Relaxed structures from a DFT study of these cases:
- interstitial O in TiC (Fm-3m); O takes a site of C and pushes that atom out
- a neutral C vacancy in TiC (Fm-3m)
- O trapped at a vacancy of C in TiC (Fm-3m)
- a neutral Ti vacancy in TiC (Fm-3m); reconstructed, with host C displaced off the lattice sites
- O trapped at a vacancy of Ti in TiC (Fm-3m)
- O migration by the interstitial mechanism in TiC (Fm-3m); at rest O takes a site of C and pushes that atom out

They can include metastable forms, forms that only their symmetry keeps from distorting, and reference structures, such as a clean host or a free molecule. Many lattices were held, and may come from another functional. Learned potentials proposed many of the starting structures, and made any amorphous part.

A supercell (64 C, 1 O and 64 Ti atoms), relaxed in r2SCAN:
129
Lattice="0 8.6642 8.6642 8.6642 0 8.6642 8.6642 8.6642 0" pbc="T T T"
O 2.051 2.287 2.051
C 4.324 4.338 2.156
Ti 6.514 4.344 2.17
C 6.499 6.496 2.174
C 8.658 8.671 2.156
C 3.481 0.852 3.482
C 4.232 1.981 4.232
C 11.01 8.763 4.229
C 2.156 4.338 4.324
C 6.485 4.313 4.33
Ti 8.665 4.331 4.332
Ti 4.317 4.352 4.317
C 4.336 6.477 4.336
Ti 6.5 6.497 4.337
C 8.683 6.511 4.331
Ti 4.335 8.662 4.335
C 6.518 8.661 4.335
Ti 8.647 8.682 4.313
C 8.661 10.839 4.326
Ti 10.73 10.933 4.411
C 6.491 2.158 6.491
Ti 8.664 2.172 6.492
Ti 2.17 4.344 6.514
C 4.33 4.313 6.484
Ti 6.487 4.326 6.487
C 8.66 4.336 6.491
C 2.174 6.496 6.499
Ti 4.338 6.497 6.5
C 6.498 6.498 6.498
Ti 8.671 6.511 6.485
C 10.837 6.505 6.489
C 4.335 8.661 6.518
Ti 6.5 8.66 6.5
C 8.682 8.666 6.485
Ti 10.853 8.662 6.527
C 6.5 10.822 6.5
Ti 8.652 10.827 6.513
C 10.827 10.833 6.481
Ti 13 10.81 6.528
Ti 6.509 12.98 6.509
C 8.666 12.992 6.506
Ti 8.678 15.149 6.509
C 13.028 8.63 6.58
Ti 8.646 4.351 8.645
Ti 4.313 8.682 8.647
Ti 6.492 2.172 8.664
C 8.657 2.177 8.656
Ti 4.333 4.331 8.664
C 6.491 4.336 8.66
C 10.818 4.342 8.655
C 4.332 6.511 8.683
Ti 6.486 6.511 8.671
C 8.661 6.505 8.661
Ti 10.824 6.504 8.666
C 12.999 6.489 8.682
C 2.156 8.671 8.658
C 6.485 8.666 8.682
Ti 8.664 8.664 8.664
C 10.83 8.666 8.656
Ti 13.001 8.66 8.697
C 15.169 8.662 8.681
C 4.326 10.839 8.661
Ti 6.513 10.827 8.652
C 8.666 10.827 8.665
Ti 10.83 10.83 8.672
C 12.994 10.829 8.657
C 6.506 12.992 8.666
Ti 8.667 12.991 8.666
C 10.833 12.995 8.664
Ti 6.509 15.149 8.677
Ti 10.831 15.144 8.65
C 8.667 15.153 8.667
Ti 4.412 10.933 10.73
Ti 10.728 17.241 10.728
Ti 6.493 4.329 10.823
C 8.655 4.342 10.817
Ti 10.808 4.384 10.808
C 6.49 6.505 10.837
Ti 8.666 6.504 10.824
C 10.824 6.497 10.824
Ti 12.999 6.511 10.835
C 8.656 8.666 10.83
Ti 10.832 8.67 10.832
C 12.997 8.661 10.842
Ti 15.15 8.662 10.834
C 6.481 10.833 10.827
Ti 8.673 10.83 10.83
C 10.828 10.831 10.828
Ti 12.989 10.828 10.83
C 15.164 10.836 10.825
Ti 17.275 10.852 10.802
C 8.665 12.995 10.833
Ti 10.829 12.986 10.829
C 12.994 13.003 10.83
Ti 8.65 15.144 10.831
C 10.826 15.176 10.826
Ti 6.527 8.662 10.852
Ti 12.998 15.131 10.85
C 4.229 8.763 11.01
Ti 8.654 4.342 12.997
C 8.682 6.49 12.999
Ti 10.835 6.511 12.998
C 6.581 8.63 13.028
Ti 8.697 8.66 13
C 10.842 8.661 12.997
Ti 6.529 10.81 13
C 8.657 10.829 12.994
Ti 10.83 10.828 12.988
C 12.998 10.817 12.998
Ti 15.149 10.826 12.995
C 10.831 13.003 12.994
Ti 12.999 12.963 12.999
C 15.169 12.977 12.998
Ti 10.85 15.131 12.997
C 13.028 15.078 13.028
Ti 15.226 15.098 13.014
Ti 13.252 17.072 13.251
Ti 10.834 8.662 15.15
Ti 12.995 10.825 15.148
C 8.682 8.662 15.169
C 10.826 10.836 15.164
Ti 10.823 12.993 15.156
C 12.998 12.977 15.169
Ti 13.014 15.098 15.225
C 15.188 15.134 15.188
Ti 15.226 17.311 15.225
Ti 10.802 10.852 17.275
Ti 12.998 13.006 17.318
Ti 17.317 17.324 17.317

A supercell (64 C, 1 O and 64 Ti atoms), relaxed in r2SCAN:
129
Lattice="0 8.6642 8.6642 8.6642 0 8.6642 8.6642 8.6642 0" pbc="T T T"
C 2.018 2.324 2.019
C 4.344 4.336 2.158
Ti 6.515 4.35 2.164
C 6.499 6.498 2.165
C 8.663 8.655 2.158
O 2.776 1.539 2.774
Ti 6.507 2.17 4.342
C 2.159 4.336 4.343
Ti 4.344 4.33 4.343
C 6.505 4.337 4.334
Ti 8.664 4.331 4.333
C 4.331 6.5 4.33
Ti 6.5 6.498 4.334
C 8.659 6.491 4.333
Ti 10.826 6.489 4.342
Ti 4.336 8.661 4.335
C 6.496 8.665 4.331
Ti 8.67 8.654 4.34
C 8.664 10.837 4.34
C 4.401 2.195 4.399
C 10.801 8.59 4.401
Ti 10.779 10.892 4.47
Ti 4.343 2.17 6.506
C 6.506 2.168 6.505
Ti 8.652 2.166 6.488
Ti 2.165 4.349 6.514
C 4.335 4.337 6.504
Ti 6.501 4.337 6.5
C 8.66 4.337 6.492
Ti 10.829 4.342 6.488
C 2.166 6.498 6.498
Ti 4.335 6.498 6.499
C 6.498 6.5 6.497
Ti 8.659 6.497 6.5
C 10.828 6.49 6.506
C 4.332 8.665 6.495
Ti 6.499 8.662 6.498
C 8.66 8.663 6.504
Ti 10.826 8.655 6.504
C 13.003 8.659 6.499
C 6.498 10.83 6.497
Ti 8.647 10.831 6.514
C 10.826 10.835 6.529
C 8.658 13.001 6.501
C 8.646 2.175 8.645
C 10.82 4.35 8.645
Ti 2.164 6.479 8.643
Ti 6.515 10.831 8.646
Ti 6.489 2.166 8.651
Ti 4.334 4.331 8.663
C 6.493 4.336 8.659
Ti 8.652 4.345 8.651
C 4.334 6.491 8.658
Ti 6.501 6.497 8.658
C 8.659 6.503 8.658
Ti 10.83 6.508 8.652
C 12.998 6.499 8.662
C 2.159 8.655 8.662
Ti 4.34 8.655 8.669
C 6.505 8.663 8.659
Ti 8.665 8.663 8.664
C 10.831 8.663 8.67
Ti 12.998 8.663 8.666
C 15.16 8.663 8.662
C 4.341 10.837 8.663
C 8.665 10.83 8.664
Ti 10.832 10.829 8.669
C 12.997 10.828 8.669
C 6.502 13.001 8.657
Ti 8.663 12.996 8.662
C 10.83 12.993 8.665
C 8.658 15.157 8.657
Ti 6.488 4.342 10.828
C 8.646 4.35 10.819
Ti 10.807 4.412 10.806
Ti 4.343 6.489 10.825
C 6.507 6.49 10.827
Ti 8.653 6.508 10.829
C 10.831 6.515 10.83
Ti 12.999 6.505 10.833
C 4.403 8.59 10.8
Ti 6.505 8.654 10.825
C 8.672 8.663 10.83
Ti 10.83 8.669 10.829
C 12.999 8.663 10.828
Ti 15.154 8.66 10.831
C 6.531 10.835 10.825
Ti 8.67 10.828 10.831
C 10.835 10.825 10.834
Ti 12.989 10.828 10.83
C 15.148 10.83 10.83
Ti 4.472 10.891 10.778
Ti 17.246 10.854 10.804
C 8.667 12.993 10.829
Ti 10.83 12.987 10.829
C 12.999 12.988 10.83
Ti 8.644 15.143 10.827
C 10.826 15.124 10.825
Ti 10.77 17.176 10.769
C 8.662 6.499 12.997
Ti 10.834 6.505 12.998
C 6.5 8.659 13.002
Ti 8.667 8.663 12.997
C 10.829 8.663 12.998
C 8.67 10.828 12.996
Ti 10.831 10.828 12.989
C 12.998 10.831 12.998
Ti 15.155 10.827 12.997
C 10.831 12.988 12.998
Ti 12.998 12.993 12.997
C 15.16 12.996 12.997
Ti 17.314 13.01 13.004
C 13.003 15.158 13.002
Ti 15.165 15.16 13
Ti 13.02 17.305 13.019
C 10.831 10.83 15.148
C 8.664 8.663 15.159
Ti 10.832 8.66 15.154
Ti 12.998 10.827 15.154
C 12.998 12.996 15.16
Ti 15.162 12.998 15.161
Ti 13.001 15.16 15.164
C 15.163 15.161 15.162
Ti 17.325 15.162 15.162
Ti 15.165 17.324 15.164
Ti 10.805 10.854 17.245
Ti 13.005 13.01 17.313
Ti 15.163 15.162 17.323
Ti 17.314 17.32 17.313

A supercell (64 C, 1 O and 64 Ti atoms), relaxed in r2SCAN:
129
Lattice="0 8.6642 8.6642 8.6642 0 8.6642 8.6642 8.6642 0" pbc="T T T"
Ti 6.5 6.496 0.031
Ti 4.315 2.214 2.148
Ti 10.78 8.677 2.146
C 2.164 2.169 2.157
C 4.324 4.329 2.165
Ti 6.501 4.359 2.167
Ti 4.335 6.504 2.169
C 6.499 6.504 2.176
Ti 8.656 6.501 2.17
C 8.669 8.67 2.161
C 4.331 2.144 4.317
Ti 2.167 2.163 4.331
Ti 6.491 2.2 4.307
C 2.178 4.324 4.335
Ti 4.333 4.338 4.333
C 6.497 4.315 4.335
Ti 8.667 4.335 4.337
Ti 2.184 6.493 4.34
C 4.331 6.493 4.337
Ti 6.499 6.498 4.332
C 8.661 6.494 4.336
Ti 10.816 6.492 4.335
C 6.5 8.654 4.326
Ti 8.654 8.658 4.327
C 10.834 8.665 4.326
Ti 6.498 10.8 4.333
C 8.672 10.818 4.328
Ti 8.704 12.955 4.343
Ti 12.92 8.654 4.395
C 6.496 2.143 6.477
Ti 4.34 2.166 6.498
Ti 2.179 4.325 6.502
C 4.339 4.329 6.5
Ti 6.497 4.334 6.496
C 8.658 4.33 6.5
Ti 10.819 4.329 6.502
C 2.177 6.496 6.504
Ti 4.332 6.497 6.491
C 6.496 6.496 6.513
Ti 8.667 6.493 6.495
C 10.825 6.493 6.505
Ti 12.985 6.48 6.526
Ti 15.165 8.643 6.548
C 4.326 8.665 6.501
Ti 6.497 8.663 6.468
C 8.672 8.66 6.489
Ti 10.824 8.661 6.503
C 12.998 8.655 6.474
C 6.5 10.82 6.493
Ti 8.68 10.825 6.495
C 10.84 10.827 6.495
C 8.686 12.978 6.515
Ti 8.707 15.151 6.541
Ti 6.507 12.941 6.552
Ti 6.488 6.523 8.629
Ti 4.31 8.681 8.613
C 6.504 8.684 8.61
Ti 8.709 8.673 8.62
C 15.163 8.668 8.65
C 8.685 10.843 8.649
Ti 6.504 10.872 8.621
Ti 8.662 0.004 8.665
Ti 6.497 2.166 8.663
C 8.658 2.17 8.66
Ti 10.814 2.177 8.652
Ti 4.337 4.331 8.661
Ti 8.65 4.343 8.671
C 10.825 4.334 8.666
Ti 12.986 4.338 8.667
C 6.498 4.353 8.686
Ti 2.165 6.496 8.662
C 4.33 6.512 8.685
C 8.658 6.503 8.674
Ti 10.833 6.496 8.661
C 12.991 6.498 8.672
C 2.165 8.673 8.661
C 10.841 8.666 8.657
Ti 12.996 8.664 8.67
C 4.322 10.838 8.656
Ti 10.844 10.835 8.657
C 13.003 10.833 8.661
C 6.5 12.999 8.674
Ti 8.68 12.996 8.667
C 10.841 12.998 8.667
C 8.672 15.165 8.675
Ti 6.655 8.888 10.607
O 4.23 8.756 10.739
Ti 8.663 2.163 10.825
C 8.656 4.343 10.836
Ti 10.833 4.335 10.828
Ti 8.717 6.502 10.839
C 10.821 6.5 10.832
C 8.681 8.686 10.809
Ti 10.852 8.671 10.824
C 12.996 8.666 10.828
Ti 15.157 8.662 10.83
C 10.84 10.837 10.828
Ti 12.995 10.824 10.829
C 15.162 10.845 10.826
C 6.503 10.886 10.808
Ti 8.71 10.873 10.822
Ti 15.162 12.947 10.849
C 8.671 13.004 10.834
Ti 10.823 12.989 10.83
C 12.997 13.019 10.838
Ti 12.915 15.1 10.83
C 10.831 15.169 10.829
C 6.445 6.648 10.947
C 6.031 7.548 11.939
C 6.451 8.539 12.842
C 8.685 6.475 13.02
Ti 8.715 8.66 12.996
C 10.824 8.661 12.995
Ti 12.997 8.663 12.989
C 8.659 10.82 12.991
Ti 10.833 10.834 12.999
C 12.991 10.822 12.996
C 15.179 12.919 13.02
C 10.825 12.99 13.002
Ti 12.984 12.971 13.013
C 12.965 15.128 13.03
Ti 15.269 14.908 13.259
C 8.656 8.659 15.151
Ti 10.831 8.666 15.159
Ti 8.651 10.823 15.153
C 10.825 10.829 15.16
Ti 12.985 10.827 15.156
C 12.99 12.987 15.171
C 15.179 15.137 15.243

A supercell (63 C, 1 O and 64 Ti atoms), relaxed in r2SCAN:
128
Lattice="0 8.6642 8.6642 8.6642 0 8.6642 8.6642 8.6642 0" pbc="T T T"
Ti -0.001 -0.001 -0.001
Ti 4.331 4.331 0.001
Ti 6.497 6.497 -0.001
O 2.165 2.166 2.166
C 4.322 4.322 2.166
Ti 6.503 4.335 2.167
Ti 4.335 6.503 2.167
C 6.498 6.498 2.166
C 8.673 8.673 2.166
Ti 4.331 0 4.331
C 4.322 2.166 4.322
Ti 6.503 2.166 4.335
Ti 0 4.33 4.331
C 2.166 4.322 4.322
Ti 4.332 4.332 4.332
C 6.498 4.331 4.332
Ti 8.664 4.332 4.332
Ti 2.166 6.503 4.336
C 4.331 6.498 4.332
Ti 6.498 6.498 4.333
C 8.665 6.498 4.332
Ti 4.332 8.664 4.332
C 6.498 8.665 4.332
Ti 8.665 8.665 4.331
C 10.83 8.673 4.322
C 8.673 10.83 4.322
Ti 10.832 10.832 4.377
Ti 6.497 -0.001 6.497
C 6.498 2.166 6.498
C 4.331 4.331 6.498
Ti 6.498 4.332 6.499
C 8.665 4.331 6.499
Ti -0.001 6.497 6.497
C 2.166 6.498 6.498
Ti 4.332 6.498 6.499
C 6.498 6.498 6.498
Ti 8.665 6.498 6.499
C 10.83 6.498 6.498
Ti 12.995 6.497 6.498
C 4.331 8.665 6.498
Ti 6.498 8.664 6.499
C 8.665 8.665 6.498
Ti 10.831 8.662 6.503
C 12.995 8.664 6.498
C 6.498 10.83 6.498
Ti 8.662 10.83 6.503
C 10.829 10.829 6.485
Ti 12.999 10.83 6.503
Ti 6.497 12.995 6.498
C 8.664 12.995 6.498
Ti 10.83 12.999 6.503
C 8.673 2.165 8.674
Ti 4.332 4.332 8.664
C 6.498 4.331 8.665
Ti 8.665 4.331 8.665
C 10.83 4.322 8.674
C 4.331 6.498 8.665
Ti 6.498 6.498 8.665
C 8.665 6.497 8.665
Ti 10.831 6.503 8.663
C 12.995 6.497 8.665
C 2.165 8.673 8.674
Ti 4.331 8.665 8.665
C 6.497 8.665 8.665
Ti 8.664 8.664 8.665
C 10.83 8.663 8.663
Ti 12.996 8.663 8.664
C 15.162 8.664 8.665
C 4.322 10.83 8.674
Ti 6.503 10.83 8.663
C 8.663 10.83 8.663
Ti 10.831 10.831 8.668
C 12.997 10.83 8.663
Ti 15.157 10.829 8.661
C 6.497 12.995 8.665
Ti 8.664 12.996 8.664
C 10.83 12.997 8.663
C 8.664 15.162 8.665
Ti 10.829 15.157 8.661
C 8.673 4.322 10.83
Ti 10.832 4.377 10.832
C 6.498 6.498 10.83
Ti 8.662 6.503 10.831
C 10.829 6.484 10.83
C 4.322 8.673 10.83
Ti 6.503 8.662 10.831
C 8.663 8.663 10.83
Ti 10.831 8.668 10.831
C 12.997 8.663 10.83
Ti 15.157 8.66 10.83
Ti 4.377 10.831 10.832
C 6.484 10.829 10.83
Ti 8.668 10.831 10.831
C 10.83 10.83 10.83
Ti 12.991 10.829 10.829
C 15.175 10.83 10.831
Ti 17.283 10.828 10.828
C 8.663 12.997 10.83
Ti 10.829 12.992 10.829
C 12.997 12.997 10.831
Ti 15.157 12.997 10.83
Ti 8.66 15.157 10.83
C 10.83 15.175 10.831
Ti 12.997 15.157 10.83
Ti 10.828 17.283 10.828
Ti 6.497 6.497 12.996
C 8.664 6.497 12.995
C 6.497 8.664 12.995
Ti 8.664 8.663 12.996
C 10.83 8.663 12.997
C 8.663 10.83 12.997
Ti 10.829 10.829 12.992
C 12.997 10.83 12.997
Ti 15.157 10.829 12.998
C 10.83 12.997 12.997
Ti 12.995 12.995 12.996
C 15.162 12.995 12.995
Ti 10.829 15.157 12.998
C 12.995 15.162 12.995
C 8.664 8.664 15.162
Ti 10.829 8.66 15.157
Ti 8.66 10.829 15.157
C 10.83 10.83 15.176
Ti 12.997 10.829 15.157
Ti 10.829 12.997 15.157
C 12.995 12.995 15.163
C 15.162 15.162 15.162
Ti 10.828 10.829 17.283

A supercell (64 C, 1 O and 63 Ti atoms), relaxed in r2SCAN:
128
Lattice="0 8.6642 8.6642 8.6642 0 8.6642 8.6642 8.6642 0" pbc="T T T"
Ti 2.224 2.224 0.007
Ti 6.439 6.44 0.003
C 0.528 0.529 0.226
C 8.137 8.138 0.226
C 2.166 2.166 2.18
Ti 4.349 2.182 2.178
Ti 2.181 4.349 2.178
C 4.332 4.332 2.176
Ti 6.484 4.316 2.177
Ti 4.316 6.484 2.177
C 6.497 6.497 2.181
C 4.338 2.166 4.341
Ti 6.496 2.169 4.33
C 2.166 4.338 4.341
Ti 4.333 4.333 4.348
C 6.497 4.327 4.342
Ti 8.664 4.322 4.343
Ti 2.168 6.496 4.33
C 4.326 6.498 4.342
Ti 6.503 6.503 4.336
C 8.662 6.51 4.326
Ti 10.818 6.511 4.325
Ti 4.322 8.664 4.343
C 6.51 8.662 4.326
C 10.815 8.666 4.324
Ti 6.51 10.819 4.325
C 8.665 10.815 4.324
Ti 10.826 10.827 4.337
Ti 8.665 8.665 4.47
C 6.523 2.143 6.508
C 4.332 4.332 6.507
Ti 6.502 4.328 6.508
C 8.667 4.301 6.507
C 2.142 6.524 6.509
Ti 4.328 6.502 6.508
C 6.494 6.494 6.509
Ti 8.662 6.485 6.513
C 10.833 6.497 6.499
C 4.301 8.667 6.507
Ti 6.484 8.663 6.513
C 8.666 8.666 6.49
Ti 10.843 8.665 6.515
C 13.027 8.662 6.507
C 6.496 10.834 6.499
Ti 8.665 10.843 6.515
C 10.836 10.836 6.508
Ti 13 10.826 6.507
C 8.661 13.027 6.507
Ti 10.826 13.001 6.507
C 8.716 1.937 8.706
Ti 4.332 4.332 8.664
C 6.513 4.313 8.666
C 10.836 4.334 8.662
Ti 8.679 4.351 8.66
C 4.312 6.514 8.666
Ti 6.495 6.496 8.664
C 8.666 6.477 8.664
Ti 10.826 6.502 8.664
C 12.994 6.492 8.663
Ti 12.976 8.649 8.663
C 15.394 8.612 8.703
C 1.936 8.717 8.705
Ti 4.351 8.68 8.66
C 6.476 8.667 8.665
Ti 8.662 8.663 8.669
C 10.851 8.662 8.663
C 4.334 10.837 8.662
Ti 6.501 10.826 8.664
Ti 10.832 10.832 8.665
C 13.016 10.814 8.666
Ti 15.159 10.834 8.679
C 8.662 10.851 8.663
C 6.491 12.995 8.663
Ti 8.648 12.976 8.663
C 10.813 13.016 8.666
Ti 10.833 15.16 8.679
C 8.611 15.395 8.703
Ti 8.681 2.274 10.85
Ti 6.49 4.337 10.826
C 8.67 4.304 10.829
Ti 4.337 6.49 10.826
C 6.494 6.495 10.825
Ti 8.66 6.505 10.819
C 10.83 6.498 10.831
Ti 2.274 8.682 10.85
C 4.303 8.67 10.829
Ti 6.505 8.661 10.819
C 8.664 8.665 10.818
Ti 10.821 8.665 10.823
C 13.025 8.658 10.827
C 6.497 10.831 10.831
Ti 8.665 10.822 10.823
C 10.832 10.833 10.825
Ti 12.991 10.838 10.826
C 15.191 10.8 10.824
C 8.657 13.025 10.827
Ti 10.837 12.991 10.826
C 12.995 12.996 10.826
C 10.8 15.192 10.823
Ti 15.057 8.646 10.853
Ti 8.646 15.058 10.852
Ti 8.663 8.663 12.934
Ti 8.664 4.345 13.005
C 8.663 6.498 12.999
Ti 4.344 8.665 13.005
C 6.497 8.663 12.999
C 10.829 8.665 12.998
C 8.664 10.829 12.998
Ti 10.836 10.837 12.986
C 12.995 10.83 12.994
C 10.829 12.996 12.994
Ti 12.996 12.996 12.993
C 15.162 12.996 12.995
C 12.996 15.163 12.995
Ti 15.154 15.154 12.983
O 8.661 8.662 14.991
Ti 8.655 6.497 15.125
Ti 6.496 8.656 15.125
Ti 10.832 8.67 15.127
Ti 8.669 10.832 15.127
C 10.817 10.818 15.161
Ti 13.001 10.834 15.156
Ti 10.833 13.002 15.156
C 12.996 12.996 15.155
Ti 15.158 12.989 15.154
Ti 12.989 15.159 15.154
C 15.176 15.176 15.162
Ti 12.996 12.997 17.326
